First-principles data

NpOI (P4/nmm), 2D form, 3 monolayers by r2SCAN+D3(BJ) (remark: doubtful) => theoretical band-gap energy 0.0 eV